First-principles data

Y2In2GaN5 in R-3m, rhombohedral (on the lattice of Sc2In2GaN5) was studied in r2SCAN meta-GGA, where its mean nearest-neighbour (NN) spacing equals 2.238 Å and its average of the 6 shortest interatomic distances from the Y site equals 2.299 Å.
AgBiOSe in P4/nmm, tetragonal (+3% biaxial strain in the (110) plane, other dimensions held) was studied in SevenNet-l3i5+D3(BJ) (machine-learned potential), where its strain energy E_s equals 17.26 meV/atom and its average in-plane stress (tensile positive) equals 4.575 GPa.
CaLiSb in I4/mmm, tetragonal was studied in r2SCAN meta-GGA, where its N(E) within ~0.2 eV of E_F equals 0.145 states/eV per atom.
Within GGA-PBEsol, K3RbAu2P2 in Pm, monoclinic (remark: doubtful) is found to have a static ε_r of 13.4.
Within HSE06 hybrid DFT, Cd3SnS4 in P4/mmm, tetragonal is found to have a cell volume per atom of 21.3 A^3/atom.
ScTiZr6Cu4 in I4mm, tetragonal was studied in r2SCAN meta-GGA, where its N(E) within ~0.4 eV of E_F equals 0.690 states/eV per atom.
CuAuSn in I4mm, tetragonal was studied in GGA-PBEsol, where its crystallographic density D_x equals 12.06 g/cm^3, its mean nearest-neighbour (NN) spacing equals 2.667 Å, its a equals 3.593 Å, its unit-cell parameter c equals 8.088 Å and its average of the 10 shortest interatomic distances from the Cu site equals 2.841 Å.
Within r2SCAN meta-GGA, SrAu2Al3 in P6/mmm, hexagonal is found to have a cell volume per atom of 19.9 A^3/atom.